Computed values

compound	symmetry	system	functional	band gap of the bands used, in HSE06 with spin-orbit coupling [eV]
GaAlSb2	P-4m2	temperature: 300, bands: hse06, carriers: electrons, doping: 19	r²SCAN's bands fitted to HSE06's (with spin-orbit coupling)	1.23